DFT results

We ran vdW-DF-cx on Ca$_2$O$_6$PtRu in C2/m and found that its computed energy band gap is 0.00 eV.